Compound & Space group & Method & Result \\
\hline
ordered Mg0.5Cd0.25Zn0.25O & P4/mmm, #123 & PBE & lattice parameter a 4.455 Å; cell length c 4.455 Å \\
ordered Ga0.5Al0.5P & P-4m2, #115 & PBE & lattice parameter a 3.896 Å; cell length c 10.99 Å; D_calc 3.157 g cm⁻³; mean nearest-neighbour distance 2.382 Å; shortest interatomic distance 2.380 Å \\